First-principles data

1. YInO3 (No. 185), (11-20) facet: PET-MAD, on structures that it relaxed and DFT didn't (remark: on (11−20), O next to In, H to O) MLIP energy of adjacent coadsorbed H2O fragments (MLIP-relaxed structures) -1.73 eV